Calculated properties

Formula, Symmetry, System, Functional, Calculated band gap [eV], experiment
CdHgAsBr, R3m, -3.6% uniaxial strain along [0001], HSEsol, 0.0, -
HgGeS₂, -, "2D sheet, keeping the HgGeSe₂ lattice", HSE06, 1.1, -
SnSi₃, P3m1, keeping the GeSi₃ lattice, r2SCAN, 0.0, -
4H-SiC, -, -, PBE, 2.4, "band gap = 3.2 eV (4H, indirect)"
Mg₂SSe, R3̄m, biaxially strained by -1.2% in the (112̄0) plane, HSE06@PBE, 2.9, -
RbAg4In6, P-6m2, at 2 GPa, LDA, 0.0, -
Ga₃As₂N, -, 2D sheet, LDA, 0.2, -
HfTiS₄, P3̄m1, under uniaxial strain of +2.4% in the [0001] direction, GW (G0W0 from PBE), 1.1, -
Ta₄BC, I422, [001]–[100] shear strain: +4.5%, r2SCAN, 0.0, -
AgTe, F4̄3m, keeping the AgSe lattice, LDA, 0.0, "unstrained AgTe (orthorhombic, Pnma): band gap = 0.73 eV"
SnZn₄S₅, I4̄m2, -, B3LYP, 2.1, -
Rb₂MnSe₂, Ibam, -, LDA, 1.0, -
WSSe, -, 2D sheet, HSE06@PBE, 2.1, -
AlNbO₄, Pmma, -, PBE, 3.3, -
GaBNAs, Pmm2, -, LDA, 0.0, -
cubic SrSnO₃, -, under 10 GPa pressure, r2SCAN, 2.9, "SrSnO3 (Pnma): optical gap = 3.88 eV (298 K, direct allowed transition, undoped, UV-visible absorption)"
AgCuCl₂, R3m, under 1.5 GPa pressure, GLLB-SC, 2.2, -
MgSiN₂, R3m, -, PBE+D3(BJ), 1.6, MgSiN2 (Pna21): band gap = 5.6 eV (X-ray emission and absorption)
PbSnSSe, Amm2, under 6 GPa pressure, PBE0@PBE, 1.3, -
Co₂RuSi₆, Immm, -, LDA, 0.0, -
wolframite-type ScTaO₄, -, -, GLLB-SC, 7.0, -
cubic ZrO₂, -, under 6 GPa pressure, PBE0, 5.8, "ZrO2 (cubic, Fm-3m) at ambient pressure: band gap = 5.7 eV"
Hg₆Se₅Te, R3, -, LDA, 0.0, -
NbMoS₄, P3̄m1, -, PBE+D3(BJ), 0.0, -